Simulation summary

NbMo3S2Se6 [P-6m2], As substituting for Se (site 3 of 3), 1 in 18; r2SCAN+D3(BJ); energy of substitution 1.5 eV
Zn2In2S5 [R3m], P_S defect (next to 1 Zn), sublattice concentration 1/20; BEEF-vdW (remark: doubtful: it includes the strain energy of another functional's geometry); energy of substitution 2.0 eV
CaMgP2Se6 [R3]; rev-vdW-DF2; ΔEf -0.7 eV/atom
ordered Cd0.625Hg0.375Se0.75Te0.25 [P1], Bi_Te defect (next to 2 Cd and 2 Hg), sublattice concentration 1/4; HSE06 (remark: doubtful); energy of substitution 1.9 eV